Simulation summary

TiZrSnS₆, 2D slab; PET-OMAD-S (machine-learned potential); energy of mixing from TiSn2S6 and TiZr2S6 as such sheets 13.18 meV/atom